Computed values

| formula | space group | case | functional | remark | result | measured |
|---|---|---|---|---|---|---|
| Hf$_{2}$TaMoSi$_{2}$ | Pmn2$_{1}$, No. 31 | - | HSE06 | - | calculated band gap 0.00 eV | - |
| Sc2CrPt9 | P4/mmm | Ta substituting for Sc, 1 in 4 | BEEF-vdW | - | DOS near E$_{F}$ (about ±0.4 eV) 0.781 states/eV per atom; near-E$_{F}$ spin polarization 35.51 %; total magnetization of the cell 5.54 μ_B; largest atomic spin magnetic moment 3.082 μ_B | - |
| IrPdGe$_{2}$ | Pmn2$_{1}$, No. 31 | (100) facet, film thickness 5.4 Å | OFR2 | doubtful: it includes the strain energy of another functional's geometry | surface energy γ 1.59 J/m² | - |
| Sr4Zn | Pm-3m | neutral Sr vacancy (12-fold site), 35-atom cell | r2SCAN | - | DOS near E$_{F}$ (about ±0.4 eV) 1.258 states/eV per atom | - |
| indium(III) telluride (In$_{2}$Te$_{3}$) | P1, No. 1 | - | rVV10 | - | formation enthalpy -0.23 eV per atom | In2Te3 (F-43m): formation enthalpy = -191.6 kJ/mol, or -0.3972 eV/atom (298.15 K) |
| Cs2OsCl6 | Fm-3m | (110) surface, 10.8 Å film | AM05 | - | DOS near E$_{F}$ (about ±0.2 eV) 0.795 states/eV per atom; near-E$_{F}$ spin polarization -99.98 %; largest atomic spin magnetic moment 1.423 μ_B | - |
| Nb$_{2}$W$_{2}$Mo | Fmm2, No. 42 | (110) facet, film thickness 9.1 Å | r2SCAN | - | ⟨d$_{NN}$⟩ 2.633 Å; slab thickness d between the centres of the outermost atoms 7.763 Å; shortest interatomic distance 2.497 Å | - |
| Na$_{2}$LaYTe$_{3}$S | Pm, No. 6 | - | B1WC | - | calculated band gap 2.03 eV | - |
| (100)-oriented Pb2AcNaS4 surface | No. 139 | thickness t = 14.8 Å | r2SCAN | - | surface energy γ 0.38 J/m² | - |
| Sr$_{4}$Mg$_{3}$Ag | P4/mmm, No. 123 | (110) facet, film thickness 8.6 Å | PBEsol | - | DOS near E$_{F}$ (about ±0.2 eV) 1.001 states/eV per atom | - |
| InSbS$_{3}$ | C2/m, No. 12 | 2D sheet, N = 2 layers | HISS | - | E$_{vac}$ − E$_{CBM}$ 4.41 eV | - |
| K$_{2}$Cd$_{3}$SnP$_{4}$ | Cm, No. 8 | (010) facet, film thickness 8.6 Å | r2SCAN | - | IP 4.32 eV | - |
| RuPdGaAl | Pmmm | - | r²SCAN+rVV10 | - | DOS near E$_{F}$ (about ±0.4 eV) 0.284 states/eV per atom | - |
| Ba2CaPt7Al2 | C2/m | Cd substituting for Al, 1 in 6 | HSE06 | - | substitutional energy 2.31 eV | - |
| Sr2CaMg3 | - | (110) film, about 9 Å thick (on the ordered crystal's own axes) | HISS+SOC | - | electron work function 2.98 eV | - |
| La$_{3}$Ir$_{3}$Ga$_{2}$ | P2$_{1}$/m, No. 11 | neutral vacancy on the lanthanum sublattice (8-fold site), 32-atom supercell | r2SCAN | - | average displacement of first-nearest-neighbor atoms away from the defect site -0.031 Å; maximum atomic displacement in the host lattice 0.282 Å | - |
| Y2NiAl4Si2 | I4/mmm | neutral Ni-on-Si antisite, 36-atom cell, from the pure elements | TM | doubtful: it includes the strain energy of another functional's geometry | defect formation enthalpy ΔH$_{f}$ 0.47 eV | - |
| Pb$_{2}$Bi$_{2}$S$_{3}$Po$_{2}$ | P$\bar{3}$m1, No. 164 | selenium at the polonium position, 1 out of 8 | HSE06 | doubtful: it includes the strain energy of another functional's geometry | substitutional energy -0.34 eV | - |
| ordered ScHf$_{0.75}$Zr$_{0.25}$N$_{2}$ | R$\bar{3}$m, No. 166 | neutral vacancy on the hafnium sublattice, 32-atom cell, chemical potentials of the pure elements | HSE06 | doubtful: it includes the strain energy of another functional's geometry | defect formation enthalpy ΔH$_{f}$ 3.87 eV | - |
| FeCoNi8 | P4/m | - | r2SCAN | - | D$_{calc}$ 9.103 g/cm^3; ⟨d$_{NN}$⟩ 2.452 Å; cell length a 5.517 Å; unit-cell edge length c 3.502 Å; average bond length from Co to its 12 closest atoms 2.462 Å; average bond length from Fe to its 12 closest atoms 2.474 Å | - |
| Sc$_{2}$HfPd$_{3}$Ge$_{3}$ | Amm2, No. 38 | (010) facet, film thickness 11.6 Å | PBEsol | - | surface energy γ 1.86 J/m² | - |
| beryllium oxide (BeO) | P4$_{2}$/mnm, No. 136 | cadmium at the beryllium position, 1 out of 32 | r2SCAN | - | calculated max. energy gap near E$_{F}$ 6.435 eV; calculated energy gap between occupied and unoccupied states 6.435 eV | undoped BeO (P63mc): band gap = 10.6 eV |
| W$_{2}$Ir$_{3}$RhAl$_{2}$ | I4mm, No. 107 | - | PET-MAD-S 1.6 (machine-learned potential) | - | isotropic aggregate V$_{S}$ 2.998 km s⁻¹; Θ$_{D}$ (elastic) 408.8 K | - |
| Y$_{2}$PbTe$_{4}$ | C2/m, No. 12 | (001) facet, film thickness 20.4 Å | r2SCAN | - | calculated direct band gap 0.854 eV | - |